Computed values

r2SCAN+rVV10 gives a free-standing (01-12) film of 8 cation layers cut from α (corundum, R-3c) Al2O3 (indexed on a 4.8 × 4.8 × 13.0 Å cell, with 2 H2O taken up on each face per 24 Å² cell) (remark: not checked against measurements; sensitive to the arrangement of H) a magnitude of the difference between its faces' vacuum levels of 0.01 eV and a change in ionisation energy from the bare film (from the bulk band edge, mean of both faces) of -0.51 eV.
PBE0-D3(BJ) predicts that the gas-phase reaction Ta(OEt)5 + H2O → Ta(OH)(OEt)4 + EtOH (remark: not checked against measurements) has a reaction enthalpy at 298 K of 11.5 kJ/mol and a reaction entropy at 298 K and 1 bar of 27 J/(mol K).
HSE06 ΔSCF on r2SCAN+rVV10 geometries gives an Al atom (bonded to 2 C and Cl, and to O of the surface) of intact adsorbed AlMe2Cl on am-SiO$_2$ with a surface concentration of 4.1 Si-CH$_3$ moieties per nm² (θ = 0.69 nm⁻²) (remark: its lab check passed, but had no case like this; one small patch, and a learned potential made the glass; its calibration, in a metal, may not carry over) a core-level Al 2p3/2 binding energy (from the vacuum level of the adsorbate-free surface, calibrated to one measured line) of 78.19 eV.
BEEF-vdW on rescaled rev-vdW-DF2 geometries gives substitutional Zn on one Si site 0.5 Å below the Si-terminated (112) surface of tetragonal MoSi$_2$ (remark: the same calculation in rev-vdW-DF2 missed its lab check on pure metals) a substitution energy (Zn taken from solid Zn, Si returned to solid Si) of 0.19 eV and a segregation energy (from the like site 4.4 Å deep, negative if this site is favored) of -1.08 eV.
DD-r2SCAN predicts that interstitial H next to interstitial H in monoclinic HfO2 in P21/c (net spin 1 μB at charge -1 and 0 μB at charge -2, in a metastable form at charge -1) (remark: one charge is never the lowest (negative U); it has rearranged away from the named sites; the pair isn't bound at some charges; the carrier changes its orbital on the way; the host also self-traps holes; such barriers missed their lab check, and real ones can be far lower) has a Marcus capture barrier (hole capture at charge -2) of 0.27 eV.
r2SCAN+rVV10 predicts that the reaction AsH3(g) → AsH2* + H* (dissociative adsorption) at neighbouring atoms of two dimers in one row (bare Ge and bare Ge) on bare Si(001)-2×1 surface (surface supercell of 2.36 nm²) has a zero-point correction to the activation barrier (from the adsorbed state) of -0.10 eV, a zero-point correction to the transition-state energy (relative to the separated reactants) of -0.03 eV and a zero-point correction to the adsorption energy before reaction of 0.07 eV.
RPBE + Boltzmann transport gives damiaoite (In$_2$Pt) (remark: the same calculation in r2SCAN missed its lab check) an electron mean free path at 295 K, as ρλ over the phonon-limited resistivity of 14.2 nm and a current-weighted electron mean free path at 295 K of 15.0 nm.
r2SCAN on r2SCAN+rVV10 geometries predicts that the (100) 180° DW in the tetragonal phase of PbTi$_{0.833}$Zr$_{0.167}$O$_3$ (one randomly generated configuration with 180 sites) (remark: not checked against measurements; the walls aren't all flat) has a wall energy of 180 mJ/m² and a mean barrier for the wall to move one step, held flat of 81 mJ/m².
HISS predicts that a Si dangling bond (backed by two N and one O) near the interface of SiO2 on Si3N4 (0.7 Å into the amorphous Si3N4 from interface 2, Fermi level at the VBM of amorphous Si3N4, against H2 molecules) (remark: one site in one model; not checked against measurements) has a formation energy from the H-passivated site (charge 0) of 1.85 eV and a formation energy from the H-passivated site (charge -1) of 4.87 eV.
LDA on r2SCAN geometries predicts that the 3-layer microtwin on (111) in aluminum phosphide (AlP) in F-43m (both interfaces combined) (remark: not checked against measurements) has a fault energy of 7.9 mJ/m².
DD-PBE0 + transition-state theory with r2SCAN prefactors predicts that interstitial H in loosely packed, low-density amorphous InGaZnO$_4$ (5.24 g/cm³) (number of atoms: 168, sample index: 1) (remark: a learned potential made the glass; the activation energy is too high, to judge by measurements) has an activation energy of the defect's diffusivity (charge +1, 100 to 400 °C) of 1.20 eV and a log10 of the diffusivity's Arrhenius prefactor in cm²/s (charge +1, 100 to 400 °C) of -0.8.
harmonic transition-state theory on rev-vdW-DF2 predicts that HCO* → CH* + O* on Ir(111) at a CH precoverage of 5.8 nm⁻² (A = 1.03 nm²) (remark: this method missed its lab check on clean surfaces' barriers; the barrier may be too high, as the path starts above the reactants' lowest state) has a log10 of the forward rate constant in s⁻¹ (200 °C) of -6.3, a log10 of the forward rate constant in s⁻¹ (300 °C) of -2.9, a log10 of the forward rate constant in s⁻¹ (400 °C) of -0.5 and a log10 of the backward rate constant in s⁻¹ (300 °C, per site at unit coverages) of -0.4.
r2SCAN gives antipolar orthorhombic HfO$_2$ (space group Pbca) in which silicon substitutes for 12.5% of the cations by filling consecutive cation layers one at a time (layers normal to b of the polar phase) (no external stress, supercell composition Hf$_{28}$Si$_4$O$_{64}$) (remark: not checked against measurements; the monoclinic phase is strongly distorted) an energy relative to the monoclinic phase of 141.2 meV per formula unit.
r2SCAN+rVV10 predicts that isolated Cr atom on substrate-free 1T-PtS$_2$ single layer with a cross-layer S vacancy pair on nearest-neighbour top and bottom sites (in the ground-state configuration) (remark: a lower state that displaces an atom of the sheet isn't counted) has a distance from the sheet's mid-plane of 0.81 Å, a Bader charge of Cr of 1.28 e, a Hirshfeld moment of Cr of 2.40 μB, a net spin moment of 2 μB, a shortest Cr-S distance of 2.21 Å and a shortest Cr-Pt distance of 2.55 Å.
PBEsol gives wurtzite AlN with Ti on 4.17% of the cation sites and C on 4.17% of the anion sites (stress-free, one quasi-random Al46Ti2C2N46 cell, single domain) (remark: the same calculation in r2SCAN+rVV10 missed its lab check) a piezoelectric constant d33 of 6.7 pm/V, a piezoelectric constant d31 of -2.7 pm/V, a piezoelectric constant d15 of -2.8 pm/V and a piezoelectric constant d33,f of a clamped film (along c) of 4.96 pm/V.
PBEsol gives F diffusing interstitially in alpha-cobalt (path: the lowest for long-range travel) (remark: a rival form or path lies close; the same calculation in RPBE missed its lab check) a lowest principal value of the saddle's elastic dipole less the ground state's orientation average (positive if it expands the crystal) of -3.9 eV, a middle principal value of the saddle's elastic dipole less the ground state's orientation average (positive if it expands the crystal) of 1.1 eV and a highest principal value of the saddle's elastic dipole less the ground state's orientation average (positive if it expands the crystal) of 2.4 eV.